compound  system  theory  remark  result
Ga on As's site near the interface of Al2O3 on cation-terminated In0.5Ga0.5As(001)  2.6 Å into the In0.5Ga0.5As from interface 1, the upper cation-terminated (001) face of In0.5Ga0.5As against Al2O3, at a site bonded to 2 Ga + 2 In  TASK  one site in one model; a metastable level in HSE06; includes a wider rearrangement of the stack; the same calculation in HSE06 missed its lab check  E(-1/-2) − EV, with EV of In₀.₅Ga₀.₅As 0.81 eV
As vacancy near the heterointerface of In₀.₅Ga₀.₅As grown pseudomorphically on InP(001)  3.7 Å into the In0.5Ga0.5As from interface 1, at a site bonded to 2 Ga + 2 In  HSE06  one site in one model; one charge is only metastable; not converged with the cell's size; this method missed its lab check  E(+1/-1) − EV, with EV of In₀.₅Ga₀.₅As 0.73 eV; trap level (+1/-1) below EC of In₀.₅Ga₀.₅As -0.21 eV; E(+1/-1) − EV, with EV of InP 1.19 eV; trap level (+1/-1) below EC of InP 0.13 eV; E(0/-1) − EV, with EV of In₀.₅Ga₀.₅As 0.67 eV; trap level (0/-1) below EC of In₀.₅Ga₀.₅As -0.16 eV